{"compound": "solute Cl atom at the coincidence boundary between the (0001) faces of Ru and Ti", "system": "substituting for Ru 0.5 Å from the interface plane, one solute atom per 1.01 nm², matched at 16:13 surface cells, rotated by 13.9°, Ti strained by 2.2% and 2.2%", "method": "r2SCAN", "remark": "not checked against measurements; an idealized interface, with no sites tried inside the Ti; a lower structure may exist; a lower, rearranged form isn't counted", "segregation energy from a substitutional site in bulk Ru (negative if bound) [eV]": -1.85}
{"compound": "platinum segregated at the Ru(0001)∥O-terminated α-quartz SiO2(0001) coincidence interface", "system": "substituting for Ru 2.8 Å from the interface plane, one solute atom per 0.82 nm², matched at 13:4 surface cells, rotated by 13.9°, SiO2 strained by -0.9% and -0.9%", "method": "r2SCAN", "remark": "not checked against measurements; an idealized interface, with no sites tried inside the SiO2", "segregation energy from a substitutional site in bulk Ru (negative if bound) [eV]": -0.13}